Simulation summary

| Crystal | Symmetry | System | Method | Electron work function [eV] |
|---|---|---|---|---|
| zirconium nitride | - | (10$\bar{1}$0) slab, ≈8 Å thick, Zr → Mo substitution at the outermost Zr sites | PBEsol | 3.88 |
| Pt2Mo-type Ni$_{2}$V(001) surface | Immm | 14.8 Å thick film | LDA | 5.26 |
| MoTaS$_{4}$ | Pm | freestanding sheet, 2L | optB88-vdW | 6.23 |
| W$_{3}$Ge$_{2}$Si$_{4}$ | - | (100) slab, thickness ≈ 12 Å, indexed as {112} in the underlying tetragonal cell, V substituted for the outermost Si | revPBE | 3.67 |
| ruthenium | - | (001) slab, ≈10 Å thick, Ru → Cu substitution at the outermost Ru sites | PBE | 4.40 |
| CuGaAl | - | (110) film, about 8 Å thick, with In for the outermost Al | PBE | 4.39 |
| 1T-titanium diselenide | P$\bar{3}$m1 | freestanding sheet, 4L | r2SCAN | 5.49 |
| PtAl | - | (110) film, about 13 Å thick | PBE | 4.94 |
| VTiZrN$_{3}$(11$\bar{2}$0) surface | P3m1 | 6.1 Å thick film | r2SCAN | 2.97 |
| monoclinic CoGe | C2/m | (110) surface, 10.6 Å film | BLYP | 4.42 |
| Ag$_{2}$Mo$_{3}$(100) surface | C2/m | 20.4 Å thick film | rev-vdW-DF2 | 4.42 |
| LaSbTe(100) surface | P4/nmm | 11.1 Å thick film | PBEsol | 4.24 |
| Al$_{3}$Ag(11$\bar{2}$0) surface | P$\bar{6}$m2 | 10.1 Å thick film | LDA | 4.11 |
| NiPdCo(11$\bar{2}$0) surface | P3m1 | 3.9 Å thick film | revPBE | 4.06 |
| NbTi$_{2}$N$_{3}$(001) surface | I4/mmm | 12.8 Å thick film | PBEsol | 3.24 |
| tantalum nitride | - | (11$\bar{2}$0) slab, film thickness ~9 Å | PBE | 4.43 |